We ran DFT (LDA) on B2 ScAg (space group Pm-3m) and found that its density of electronic states g(E) within roughly 0.2 eV on either side of the Fermi level is 0.879 states/eV per atom and its Fermi velocity averaged over the Fermi surface is 4.190 10⁵ m/s.
When the (110) Sc<sub>2</sub>FeAg surface (space group P4/mmm) (6.6 Å slab) is calculated with hybrid DFT (HSE06) (remark: doubtful), the density of electronic states g(E) within roughly 0.2 eV on either side of the Fermi level is 0.635 states/eV per atom.
When NaCl-type tin arsenide is calculated with DFT (LDA), the density of electronic states g(E) within roughly 0.2 eV on either side of the Fermi level is 0.327 states/eV per atom and the Fermi velocity averaged over the Fermi surface is 14.61 10⁵ m/s.
When the (11-20) NiCu<sub>2</sub>Al surface (space group R3m) (3.9 Å slab) is calculated with hybrid DFT (HSE06), the density of electronic states g(E) within roughly 0.2 eV on either side of the Fermi level is 0.385 states/eV per atom.
When a (110) thin film of LaYRhCu (with a thickness of about 10 Å) is calculated with PBEsol+U (remark: doubtful), the density of electronic states g(E) within roughly 0.2 eV on either side of the Fermi level is 0.874 states/eV per atom.
When Sr2Pt2Al3 (space group C2/m) is calculated with DFT (r2SCAN), the density of electronic states g(E) within roughly 0.2 eV on either side of the Fermi level is 0.381 states/eV per atom.
When the (101) BaMn<sub>2</sub>Bi<sub>2</sub> surface (space group I4/mmm) (4.3 Å slab) is calculated with HSEsol (remark: not the ground state), the density of electronic states g(E) within roughly 0.2 eV on either side of the Fermi level is 0.371 states/eV per atom, the spin polarization P close to the Fermi level is -74.10 % and the largest atomic spin magnetic moment is 4.519 μ_B.
When the (010) surface of Y2IrNi (space group Amm2) (11.6 Å film) is calculated with hybrid DFT (HSE06), the density of electronic states g(E) within roughly 0.2 eV on either side of the Fermi level is 0.505 states/eV per atom.
When the (010) Sc<sub>6</sub>PAs<sub>5</sub> surface (space group C2/m) (17.1 Å slab) is calculated with HISS, the density of electronic states g(E) within roughly 0.2 eV on either side of the Fermi level is 0.109 states/eV per atom.
We ran DFT (PBEsol) on the (010) LaYPt<sub>2</sub> surface (space group Amm2) (7.6 Å slab) and found that its density of electronic states g(E) within roughly 0.2 eV on either side of the Fermi level is 0.722 states/eV per atom.
We ran HSEsol on the (110) VPtGa surface (space group I4mm) (9.8 Å slab) and found that its density of electronic states g(E) within roughly 0.2 eV on either side of the Fermi level is 0.482 states/eV per atom.
When the (110) surface of Ti5Mo (space group P-1) (5.3 Å film) is calculated with hybrid DFT (HSE06), the density of electronic states g(E) within roughly 0.2 eV on either side of the Fermi level is 0.794 states/eV per atom.
When a (101) thin film of Ta<sub>5</sub>W<sub>4</sub>Zn (around 13 Å thick, {510} surface in the parent cubic setting) is calculated with vdW-DF3-opt2, the density of electronic states g(E) within roughly 0.2 eV on either side of the Fermi level is 0.688 states/eV per atom.
We ran DFT (PBEsol) on a (010) thin film of Au<sub>3</sub>In<sub>2</sub>Sn (thickness ≈ 8 Å, indices referred to the ordered cell, Sb substituted for the outermost In) (remark: doubtful) and found that its density of electronic states g(E) within roughly 0.2 eV on either side of the Fermi level is 0.430 states/eV per atom.
We ran DFT (r2SCAN) on a (100) thin film of Sc<sub>5</sub>SiSe<sub>4</sub> (approximately 9 Å thick, {310} in cubic notation, with tellurium replacing the outermost selenium) and found that its density of electronic states g(E) within roughly 0.2 eV on either side of the Fermi level is 0.473 states/eV per atom.
We ran DFT (PBEsol) on the (100) surface of ZrPd2Al5 (space group I4/mmm) (8.2 Å film) and found that its density of electronic states g(E) within roughly 0.2 eV on either side of the Fermi level is 0.445 states/eV per atom.